First-principles data

With DFT-PBEsol, we obtain for Ti at the Σ9 (221)[1-10] symmetric tilt grain boundary in fcc Cu (one solute atom per 0.77 nm²) (remark: the same calculation in r2SCAN missed its lab check) a minimum segregation energy over all sites, relative to a substitutional site in bulk Cu (negative if bound) of -0.24 eV.